Simulation summary

At the r2SCAN+SOC level, a (100)-oriented Ge3Ru4Ti surface in I4/mmm, tetragonal (6.4 Å slab) shows a near-Fermi-level density of states (DOS, window half-width ≈ 0.2 eV) of 0.614 states/eV per atom.
At the PBEsol level, a (010)-oriented Hf2N6NbSc3 surface in C2/m, monoclinic (4.7 Å slab) shows a near-Fermi-level density of states (DOS, window half-width ≈ 0.2 eV) of 0.521 states/eV per atom.